First-principles data

Calculations on SnPb8Si3 (P3m1) with r²SCAN (remark: doubtful: it includes the strain energy of another functional's geometry) yield an E_form of 0.4 eV atom⁻¹.

Calculations on orthorhombic Cr2ZrTi2CO4 (Imm2) with r²SCAN (remark: doubtful) yield an E_form of -1.9 eV atom⁻¹.

Calculations on orthorhombic PbBe3S3Se (Pmm2) with HSE06 yield an E_form of -0.8 eV atom⁻¹.

Calculations on tetragonal Sc4LiAg3 (P4/mmm) with r²SCAN yield an E_form of -0.2 eV atom⁻¹.

With rev-vdW-DF2, we obtain for rhombohedral CoNiSn6 (R-3) (remark: doubtful: it includes the strain energy of another functional's geometry) an E_form of 0.0 eV atom⁻¹.

Calculations on Y2RuNiGe4 (Amm2) with r²SCAN yield an E_form of -0.7 eV atom⁻¹.

With LAK, we obtain for cubic Mn3Ga (Fm-3m) (remark: not the ground state; doubtful: it includes the strain energy of another functional's geometry) an E_form of 0.0 eV atom⁻¹.

Calculations on MgZn5 (P-62m) with RPA@r²SCAN yield an E_form of 0.0 eV atom⁻¹.